Calculated properties

At the r²SCAN+rVV10 level, EuHI (P4/nmm) shows a density-of-states mass of conduction electrons of 0.54 m_0, an effective density of states for electrons at T = 300 K of 1e+19 cm⁻³, an energy separation to the next conduction band of the same spin of 0.00 eV, a separation between the spin-up and spin-down conduction band minima of 0.44 eV, a valence-band hole effective mass of 30 m_0 and a hole density-of-states effective mass of 29 m_0.
According to r²SCAN, Ca6AuIn5 (Cmmm) has an Au 5d electron count per atom (filled states) of 9.8, an occupied Au 5d band center relative to the Fermi level of -4.39 eV, an In 5s electron count per atom (filled states) of 1.6, an occupied In 5s band center relative to the Fermi level of -5.28 eV, an In 5p electron count per atom (filled states) of 2.8 and an occupied In 5p band center relative to the Fermi level of -1.58 eV.